Calculated properties

Formula & Space group & System & Theory & E_form [eV atom⁻¹] \\
\hline
NiCu₇ & Fm3̄m, cubic & - & r²SCAN & 0.01 \\
inverse perovskite Sr₃GeO & Pnma, orthorhombic & - & r²SCAN & -1.60 \\
NaLiB2C2 & P63/mmc & - & r²SCAN & -0.28 \\
TaRe & Pm3̄m, cubic & - & r²SCAN+rVV10 & -0.51 \\
Bi₂MgB₄O₁₀ & P2₁/c, monoclinic & - & HSE06 & -2.17 \\
ScSe & P6̄m2, hexagonal & - & r²SCAN & -1.77 \\
Na₆Mg₃As₄S₁₂ & F4̄3c, cubic & without spin polarization & HSE06 & -0.75 \\
Pt₁₃V₈O₄₂ & C2/m, monoclinic & - & r²SCAN+U & -1.37 \\
RaSr₂PbTe₄ & Cmmm, orthorhombic & - & r²SCAN+rVV10 & -1.61 \\
TlCuO & Pnma, orthorhombic & - & r²SCANh & -0.56 \\
KBa₃VAs₄ & P4̄3n, cubic & - & r²SCAN & -1.08 \\
Ta₅W₄B₂ & Cmmm, orthorhombic & - & r²SCAN & -0.38 \\
KPt2Se3 & R-3m & - & optB86b-vdW & -0.61 \\
Be₃ScO₃F₃ & R3, rhombohedral & - & r²SCAN & -3.35 \\
Tb2Ni6GaAl9 & P6/mmm & - & GGA-PBEsol & -0.61 \\
CaLaAgSe₂S & Pnma, orthorhombic & - & r²SCAN & -1.78 \\